Computed values

Na3InP2O8 in C2/m, #12
functional: r2SCAN
formation energy: -2.38 eV/atom